1. VPt3Se8 [P-3m1], +2% [1-100] uniaxial strain: PBE+D3(BJ) mean atomic volume 20.1 Å³ per atom